## NbMn2Co3 in Cmmm
DFT (r2SCAN) results
net magnetization: 1.54 T
spin polarization of the density of states at the Fermi level: 66 %

## trigonal Cu2ScCrO4 in P-3m1, No. 164
r2SCAN+U results
net magnetization: 0.37 T

## orthorhombic La2MnN4 in Pnma, No. 62
DFT (r2SCAN) results
net magnetization: 0.12 T
spin polarization of the density of states at the Fermi level: 100 %

## RbK3Pt2As2 in Pm
r2SCAN+rVV10 results
net magnetization: 0.053 T
spin polarization of the density of states at the Fermi level: -37 %